Calculated properties

YFe4Si2 (Pnnm, no. 58), (121)-oriented surface by DFT-r2SCAN -> surface energy 2.0 J/m²
Mn4Pt2Cu2N (P4/mmm, no. 123), (100)-oriented surface by DFT-r2SCAN -> surface energy 1.6 J/m²
BeSnAsP (Cc, no. 9), (100)-oriented surface by DFT-r2SCAN (remark: may be polar) -> surface energy 0.9 J/m²
MnThN3 (Pm-3m), (110) surface by DFT-PBEsol (remark: perhaps lowered by a distortion) -> surface energy 1.1 J/m²
Pd3Se4 (Fd-3m, no. 227), (311)-oriented surface by DFT-r2SCAN -> surface energy 0.6 J/m²
ErFeC (P42/mmc, no. 131), (101)-oriented surface by DFT-r2SCAN -> surface energy 1.8 J/m²
ThZr2Fe9 (R-3m, no. 166), (10-11)-oriented surface by DFT-r2SCAN -> surface energy 2.3 J/m²
NiP (Pbca, no. 61), (111)-oriented surface, NM calculation by DFT-r2SCAN -> surface energy 1.3 J/m²